Simulation summary

* NiTi2ZrSi4 (Pm), neutral Zr vacancy, 32-atom supercell: HSE06 N(E) within ~0.4 eV of EF 0.410 states/eV per atom
* Ni2Co3 (R-3m): MACE-MPA-0 (machine-learned potential) (remark: without LO-TO splitting) top zone-centre optical mode 252 cm^-1
* BiTeO4 (Cc), neutral Te-on-Bi antisite (8-fold site), relative to the pure elements, supercell of 24 atoms: HSE06 (remark: doubtful: it includes the strain energy of another functional's geometry) E_f 2.96 eV
* (010)-oriented AlCdCuTe3 surface (Cm), slab thickness = 6.5 Å: HSE06 ionization energy 5.51 eV